Simulation summary

DFT (r2SCAN) run on tetragonal Mg₂VRh₅B₂ (P4/mbm) finished: bulk modulus B_0 = 207 GPa
DFT (r2SCAN) run on monoclinic La₂PdSiO₆ (C2/m) finished: ΔE_f = -2.9 eV per atom